Computed values

- gold contact on InP, Au(001)/InP(001), with silicon on the indium site at the interface, 1.43×10¹⁴ per cm²: r2SCAN (remark: a nearly equal site gives another shift; the Fermi level reaches a band edge; an idealized interface; this method failed its lab check on Si and Ge) change in electron barrier height upon doping -0.53 eV
- fluorine on an interstitial interface site of a TiSi(001) film on Si(111), 1.95×10¹⁴ per cm²: r2SCAN (remark: another sort of site lies lower; the Fermi level reaches a band edge; an idealized interface; this method failed its lab check) change in electron barrier height upon doping -0.20 eV